{"compound": "Cu5Pt6Sc", "space_group": "P2/m", "method": "r²SCAN", "average volume per atom [A^3/atom]": 14.0}
{"compound": "PtPTe", "space_group": "Pbcn", "method": "r²SCAN+rVV10", "in-plane electron effective mass [m_e]": 0.74, "electron effective mass mn* (density of states) [m_e]": 2.0, "effective density of states in the conduction band at 300 K [per cm³]": 7.1e+19, "energy difference between the first and second conduction bands [eV]": 0.00, "hole effective mass mp* [m_e]": 1.2, "hole eff. mass (in-plane) [m_e]": 3.6}
{"compound": "CrLaO4Cl", "space_group": "C2/m", "method": "r²SCAN", "average atomic basin volume of lanthanum from Bader analysis [Å^3]": 18.6, "average atomic basin volume of chromium from Bader analysis [Å^3]": 7.2, "average atomic basin volume of chlorine from Bader analysis [Å^3]": 31.6, "average atomic basin volume of oxygen from Bader analysis [Å^3]": 16.6}
{"compound": "Sn2SiSe4", "space_group": "P21/m", "method": "r²SCAN+rVV10", "average volume per atom [A^3/atom]": 27.1}
{"compound": "SnAu3Ag4", "space_group": "Immm", "method": "r²SCAN", "formation enthalpy [eV per atom]": -0.01}
{"compound": "Na2C6O6S2Cl4·2H2O", "space_group": "P21/c", "method": "r²SCAN+rVV10", "S 3p PDOS per atom integrated over occupied states": 1.4, "occupied S 3p band centre relative to the VBM [eV]": -6.89, "Cl 3p PDOS per atom integrated over occupied states": 5.0, "occupied Cl 3p band centre relative to the VBM [eV]": -3.39}
{"compound": "Ga6Rh4La", "space_group": "P-6m2", "method": "r²SCAN", "electronic density of states at the Fermi level N(EF) [per eV per atom]": 0.39}
{"compound": "W2Ni2CaSr3O12", "space_group": "P1", "method": "r²SCAN+U", "Bader partial charge averaged over Sr sites [e]": 1.64, "Bader partial charge averaged over Ca sites [e]": 1.64, "Bader partial charge averaged over Ni sites [e]": 1.38, "Bader partial charge averaged over W sites [e]": 3.16, "Bader partial charge averaged over O sites [e]": -1.30}
{"compound": "Ag3KCl4", "space_group": "I-42m", "method": "r²SCAN+rVV10", "average volume per atom [A^3/atom]": 23.7}
{"compound": "Ga3AuPt4Y2", "space_group": "P-4m2", "method": "r²SCAN", "unscreened plasma energy of the conduction electrons [eV]": 4.20, "lowest principal unscreened plasma frequency [eV]": 3.83, "lowest-energy plasmon [eV]": 13.41, "localized surface plasmon resonance quality factor −ε1/ε2 at 633 nm": 0.55, "solar absorptance of an opaque sample [%]": 38, "T_lum (film thickness 10 nm) [%]": 38}
{"compound": "Ba2MgAu3Ga4", "space_group": "P-4m2", "method": "r²SCAN", "CIELAB lightness L*": 80, "a* coordinate in CIELAB color space": 3, "CIELAB b* (+ yellow, − blue)": 5, "C* (CIELAB color)": 6}
{"compound": "IrCaBr6", "space_group": "C2/m", "method": "r²SCAN+rVV10", "electron effective mass mn* (density of states) [m_e]": 3.5, "effective density of states in the conduction band at 300 K [per cm³]": 1.6e+20, "ΔE to next CB (same spin) [eV]": 1.85, "energy separation to the opposite-spin conduction band minimum [eV]": 1.72, "hole effective mass mp* [m_e]": 4.4, "valence-band density-of-states effective mass [m_e]": 3.7}
{"compound": "Bi2HoO4I", "space_group": "P4/mmm", "method": "r²SCAN", "me* (∥ ab) [m_e]": 0.19, "electron effective mass along c [m_e]": 0.47}
{"compound": "Cr3Al2CoS8", "space_group": "R3m", "method": "r²SCAN", "average on-site plus induced spin moment μs per Co [μB]": 2.12, "average on-site plus induced spin moment μs per Cr [μB]": 3.04}
{"compound": "Be2NaRb3H8", "space_group": "P-3m1", "method": "r²SCAN with spin–orbit coupling", "SOC-induced valence-band spin splitting [meV]": 0.00, "linear-in-k valence-band spin-splitting parameter [eV Å]": 0.00, "conduction-band spin splitting [meV]": 0.00, "conduction band spin splitting parameter αc [eV Å]": 0.00}
{"compound": "Na2ZnF5", "space_group": "Immm", "method": "HSE", "computed VBM–CBM gap [eV]": 0.42}
{"compound": "AgPdSb4", "space_group": "P21/c", "method": "r²SCAN", "Sb 5p PDOS per atom integrated over occupied states": 3.3, "barycentre of the filled part of the Sb 5p band referenced to the Fermi energy [eV]": -3.00}
{"compound": "GaInCr4N2", "space_group": "P-6m2", "method": "r²SCAN", "electronic density of states at the Fermi level N(EF) [per eV per atom]": 0.25}
{"compound": "Ta3AsSe3", "space_group": "P63/m", "method": "r²SCAN", "interband contribution to ε2 at 0.5 eV": 31, "interband contribution to ε2 at 0.75 eV": 18, "interband contribution to ε2 at 1 eV": 13, "interband contribution to ε2 at 1.25 eV": 14, "interband contribution to ε2 at 1.5 eV": 16, "interband contribution to ε2 at 2 eV": 14}
{"compound": "IrLa3NSe", "space_group": "P21/m", "method": "r²SCAN+rVV10", "CIELAB lightness L*": 62, "a* coordinate in CIELAB color space": 1, "CIELAB b* (+ yellow, − blue)": -6, "C* (CIELAB color)": 6}
{"compound": "KBiW2O8", "space_group": "C2/c", "method": "r²SCAN", "W 5d PDOS per atom integrated over occupied states": 3.1, "occupied W 5d band centre relative to the VBM [eV]": -4.55, "O 2p PDOS per atom integrated over occupied states": 4.9, "occupied O 2p band centre relative to the VBM [eV]": -2.89}
{"compound": "YScCmSbO7", "space_group": "Imma", "method": "r²SCAN shifted to the HSE06 gap", "zero-frequency electronic refractive index": 1.98, "ε_inf": 3.91, "real part of the complex refractive index at 589 nm": 2.01, "long-wavelength birefringence": 0.011, "optical birefringence at 589 nm": 0.011, "Abbe number": 43}
{"compound": "In5CrY", "space_group": "P4/mmm", "method": "r²SCAN", "ratio of absorption cross-section to particle volume for a small sphere suspended in water at wavelengths of 400 to 700 nm [μm²/μm³]": 13, "ratio of absorption cross-section to particle volume for a small sphere suspended in water at wavelengths of 700 to 1350 nm [μm²/μm³]": 4.7}
{"compound": "Ga2Rh2La", "space_group": "I4/mmm", "method": "r²SCAN", "real part of the dielectric function at 633 nm": -1.0, "imaginary permittivity ε″ at 633 nm": 21}